Calculated properties

compound; space group; theory; plasma frequency anisotropy ωp,mid/ωp,max along the principal axes; solar absorption efficiency of a flat surface [%]; T_vis (daylight, 10 nm thick film) [%]; localized surface plasmon resonance quality factor −ε1/ε2 at 633 nm; optical reflectance for 633 nm light [%]; difference in reflectivity between polarization directions at a wavelength of 633 nm [points]
Pr2CdSn4 intermetallic; Pnma; r2SCAN meta-GGA; 0.92; 39; 20; 0.10; 59; 4